Formula, System, Theory, Remark, Result
α-cristobalite SiO2(101) surface with 4.9 NH2/nm², "band of the free N-H stretch of weakly hydrogen-bonded NH2 bonded to Hf and Si (one mode per cell) at the reacting site after the step N-H* + HfCl4 → N-HfCl3* + HCl, slab model with a cell area of 1.6 nm²", rev-vdW-DF2, such values missed their lab check in r2SCAN+rVV10; one of several forms of this termination; the product may have lower forms, harmonic frequency 3410 1/cm
pristine Ru(0001) slab, "band of the W-C stretch of C bonded to O, Ru and W (mixed with the skeletal bend at C bonded to O and W; skeletal bend at W bonded to four C and four Ru; 2 modes per cell) at the reacting site after the step W(CO)5* → W(CO)4* + CO* (earlier: W(CO)6 dissociates at its bond to CO), slab model with a cell area of 1.0 nm²", rev-vdW-DF2, such values missed their lab check in r2SCAN+rVV10; the product may have lower forms, intensity-weighted band center in the harmonic approximation 460 1/cm
"InGaZnO4 (amorphous, surface OH: 6.9 nm⁻²)", "band of the O-H stretch of OH bonded to Ga (one mode per cell) at the reacting site after the step O-SiH2(NEt2)* + H2O → O-SiH2(OH)* + HNEt2 (earlier: SiH2(NEt2)2 binds at O-H and loses NEt2 as HNEt2), slab model with a cell area of 1.2 nm²", rev-vdW-DF2, "such values missed their lab check in r2SCAN+rVV10; one small patch, and a learned potential made the glass; the product may have lower forms", harmonic frequency 3670 1/cm
β-Si3N4(0001) with OH and NH coverages of 6.0 and 6.0 nm⁻², "band of the symmetric Hf-N stretch of N bonded to two C and Hf (mixed with the rock of CH3 bonded to N; symmetric N-C stretch of CH3 bonded to N; one mode per cell) at the reacting site after the step O-H* + Hf(NMe2)4 → O-Hf(NMe2)3* + HNMe2, slab model with a cell area of 1.5 nm²", rev-vdW-DF2, "such values missed their lab check in r2SCAN+rVV10; the product may have lower forms; less sure, as it couples to atoms that were held", harmonic frequency 524 1/cm